Computed values

A Zn-for-Al substitution (site 1 of 5) in ordered In0.125Ga0.25Al0.625As in Cm (1/10 substitution) was studied in r²SCAN+D3(BJ)-ATM, where its substitution energy equals 1.28 eV.

Within r²SCAN, a Pt-for-Ni substitution in MgNi2P2 in I4/mmm (1/10 substitution) is found to have a substitution energy of 0.42 eV.

A Cd-for-Au substitution (10-fold site) in Au2Cu2Sn in I4mm (1/10 substitution) was studied in LDA (remark: doubtful: it includes the strain energy of another functional's geometry), where its substitution energy equals 0.20 eV.

An In-for-Pb substitution (site 2 of 4) in ordered PbS0.125Te0.875 in P-1 (1/16 substitution) was studied in BLYP (remark: doubtful: it includes the strain energy of another functional's geometry), where its substitution energy equals 0.60 eV.

Within rVV10, Pb substituting for Ga in In2GaSe3 in C2/m (1 in 6) is found to have a substitution energy of 0.81 eV.

Within GGA-PBEsol, an In-for-Al substitution (site 6 of 6) in PtNiCu2Al6 in P3m1 (1/24 substitution) is found to have a substitution energy of 0.76 eV.

A vanadium-for-Ti substitution (11-fold site) in Ti2Si3 in Fmmm (1/12 substitution) was studied in r²SCAN+SOC, where its substitution energy equals 1.19 eV.

A Cd-for-Zn substitution in ZnInGa3 in P1 (1/5 substitution) was studied in SCAN+rVV10 (remark: doubtful: it includes the strain energy of another functional's geometry), where its substitution energy equals 0.17 eV.

A Zr-for-vanadium substitution (site 1 of 2) in V5MoSi2 in P-4m2 (1/20 substitution) was studied in r²SCAN, where its substitution energy equals 1.52 eV.

Within GGA-PBEsol, Tl substituting for K in RbKAlF5 in Pmmm (1 in 4) is found to have a substitution energy of 2.42 eV.

Within GGA-PBEsol, a Pb-for-Sb substitution in Ni3Sb in Pm-3n (1/8 substitution) is found to have a substitution energy of 1.46 eV.

A Se-for-S substitution (site 2 of 3) in InGaS3 in P61 (1/18 substitution) was studied in GGA-PBEsol, where its substitution energy equals 0.21 eV.